DFT results

| Formula | Symmetry | System | Method | Remark | Result |
|---|---|---|---|---|---|
| corundum (Al2O3) | - | Ru interstitial (Ru_i), at the lowest point of the migration energy curve | HSE06 hybrid DFT | a rival form or path lies close; not checked against measurements | relaxation volume (charge +1, Fermi level at the valence band top) 16.1 Å³; relaxation volume (charge +1, Fermi level at the conduction band bottom) 24.3 Å³ |
| 45° (-3 0 -1)/(5 -3 4) asymmetric grain boundary in C11b WSi2 | - | - | RPBE | not checked against measurements | grain boundary energy 1.8 J/m² |
| rearranged form of fluorinated β-Ga2O3(010), with terminal F and bridging F | - | recoil ejection of F from the surface, single recoil event of 5.731 eV, outermost F knocked outward at 0° to the surface normal, 1 F-Ga bond to the substrate, 1.37 nm² supercell at 0 K | r2SCAN molecular dynamics | - | gain in potential energy (at 7.49 fs) 1.75 eV; gain in potential energy (at 17.21 fs) 3.55 eV; gain in potential energy (at 31 fs) 4.51 eV; gain in potential energy (at 48.72 fs) 5.01 eV; gain in potential energy (at 69.72 fs) 5.26 eV |
| RhCp(CO) adsorbed on Si-terminated MnP-type RhSi(011) (axes b < a < c) | - | - | r2SCAN+rVV10//rev-vdW-DF2 | the same calculation in rev-vdW-DF2 missed its lab check | formation energy (against Rh(s), CH4(g), H2O(g) and H2(g)) 6.79 eV |
| the aqueous cleavage of the Hf-O bond of Hf(OH)3-OAl(OH)2(H2O) (a cluster model of doped or mixed HfO2) by water | - | 3 further explicit waters, in pure water, hydrolysis | LC-ωPBE-D3(BJ)/SMD//B3LYP-D4 | this method missed its lab check; includes the metal's uptake of water; the metal may hold too few waters; forms with a further bridge, which can be much lower, were left out | Gibbs energy of the reactant complex relative to the separated reactants (25 °C) -79.7 kJ/mol; Gibbs energy of the transition state relative to the separated reactants (Hf-O breaks, 25 °C) -17.8 kJ/mol; Gibbs energy of the product complex relative to the separated reactants (25 °C) -72.9 kJ/mol |
| β-Si3N4 | P63/m | Ge–H defect pair (Ge_Si–H_i), lowest-energy structure taken separately for each charge | HSE06 hybrid DFT | not checked against measurements | transition level above valence band (+1/-1) 3.02 eV; pressure coefficient of the transition level's height above the valence band (+1/-1) 0 meV/GPa; pressure coefficient of the transition level's depth below the conduction band (+1/-1) 14 meV/GPa |
| freestanding AlN thin film with (110) surfaces and 6 cation layers derived from the Fm-3m rocksalt structure | - | uncovered surfaces | HSE06 on r2SCAN+rVV10 geometries | not checked against measurements; the k-mesh can miss a band edge | ionisation energy (mean of both faces) 5.21 eV; electron affinity (mean of both faces) 2.98 eV; calculated band gap (counting any surface states) 2.24 eV |
| electron-impact ion-pair formation from gas-phase In(OH2) giving H2O⁺ + In⁻ | - | - | ωB97M-V//ωB97X-D3(BJ) | not checked against measurements; an atom's spin-orbit lowering may be too small | thermochemical threshold energy at 0 K 12.35 eV |
| NiSi | Pnma | antisite disorder, long-range order parameter 0.50, where 1 is ordered and 0 random | DFT (PBEsol) | the lattice partly rebuilt itself on relaxing; a cell changed shape, which a film might not allow | shortest distance from Ni to the nearest Ni 2.34 Å; shortest distance from Ni to the nearest Si 2.14 Å; shortest distance from Si to the nearest Si 2.32 Å |
| gaseous AsMe2(SMe) | - | name: (methanethiolato)dimethylarsine | B2GP-PLYP-D3(BJ)//ωB97X-D3(BJ) | not checked against measurements; the ion is at best metastable | adiabatic electron affinity -0.24 eV; anion vertical detachment energy 0.95 eV |
| gas-phase reaction [BH2(SMe)]2 → 2 BH2(SMe) | - | - | ωB97M-V//PBE0-D3(BJ) | not checked against measurements | dissociation enthalpy at 298 K 82.0 kJ/mol; Gibbs energy of reaction at 298 K and 1 bar 25 kJ/mol; Gibbs energy of reaction at 500 K and 1 bar -13 kJ/mol; Gibbs energy of reaction at 700 K and 1 bar -50 kJ/mol |
| gaseous Co(O)H2 | - | name: dihydridooxocobalt | CCSD(T)//ωB97X-D3(BJ) | not checked against measurements; spin-contaminated; a species has a lower, rearranged form; the neutral has a lower form | vertical ionization energy 9.57 eV; vertical electron affinity 2.03 eV |
| C-type Y2O3 | - | H interstitial (H_i), charge +1, atom: Y with 6 O at 2.22 to 2.36 Å and 1 H at 2.32 Å, 2.3 Å from the defect | r2SCAN ΔSCF | such values missed their lab check, which had only other elements | core-level Y 3d binding-energy shift (relative to the same site in the perfect crystal) 0.31 eV; core-level Y 3d binding-energy shift (relative to the mean over Y's sites in the perfect crystal) 0.29 eV; initial-state part of the Y 3d shift (relative to the same site in the perfect crystal) 0.32 eV; final-state (screening) part of the Y 3d shift (relative to the same site in the perfect crystal) -0.01 eV |
| single H2O molecule on a suspended graphene membrane with one hydrogen-passivated pore (six atoms of one ring removed, 6 edge sites, one H per site) | - | TS geometry for crossing the membrane | r2SCAN+rVV10 | - | distance of its centre of mass from the sheet's mid-plane 0.00 Å; lateral distance of its centre of mass from the defect's centre 0.04 Å; acute angle between the line from the molecule's O to the mean of its H and the sheet's normal 88 degrees; Bader charge of the molecule 0.01 e; shortest distance from the molecule's O to the sheet's H 1.87 Å; shortest distance from the molecule's H to the sheet's H 1.73 Å |
| amorphous SiO2 surface bearing 4.1 OH groups per nm² | - | reaction AlMe2(OiPr) → AlC4H10O* + CH3* (AlMe2(OiPr) = isopropoxodimethylaluminium), surface cell area 1.45 nm², p = 10 Pa | transition-state theory on optB88-vdW//r2SCAN+rVV10 | r2SCAN+rVV10 missed its lab check on sticking probabilities; one patch of a glass that a learned potential made; the adsorbed and transition states count from slightly different forms of the surface; the slab has a lower form; with estimated vibrations | log10 of the net rate per site in s⁻¹, ignoring competing reactions (150 °C) -32.0; log10 of the net rate per site in s⁻¹, ignoring competing reactions (250 °C) -23.4; log10 of the net rate per site in s⁻¹, ignoring competing reactions (350 °C) -18.7; log10 of the net rate per site in s⁻¹, ignoring competing reactions (450 °C) -16.5 |
| reaction CH4* → CH3* + H* on Al-terminated θ-CuAl2(001) precovered with 8.2 CH3 per nm² | - | 1.46 nm² surface supercell | r2SCAN+rVV10//rev-vdW-DF2 | the same calculation in rev-vdW-DF2 missed its lab check on clean surfaces' barriers; the surface itself rearranges; the layer rearranges into a higher form than its reference, and a lower one may exist | reverse activation barrier from the separately adsorbed products 1.21 eV |